CsK<sub>3</sub>NiO<sub>4</sub> (Cm) by optPBE-vdW → net magnetization 0.2 Bohr magnetons per atom
CoPt<sub>2</sub>Ni (Pmm2), (110) surface plane, film thickness 6.5 Å by r2SCAN+rVV10 → net magnetization 1.0 Bohr magnetons per atom